At the r2SCAN level, Mg2Al (space group Cmcm, No. 63) shows a first-neighbor distance r(Mg–Al) of 3.00 Å and a NN Mg–Mg separation of 3.02 Å.
At the r2SCAN level, HfPd4Au3 (space group P4/mmm, No. 123) shows a first-neighbor distance r(Hf–Pd) of 2.79 Å and a first-neighbor distance r(Pd–Au) of 2.79 Å.
According to r2SCAN+rVV10, La6P3Se2S (space group C2/m) has a second-order elastic constant C46 of -11.0 GPa.
According to r2SCAN, NiCu (space group Pmmn, No. 59) has a magnetisation μ0M of 0.24 T and a Fermi-level spin polarization of -61 %.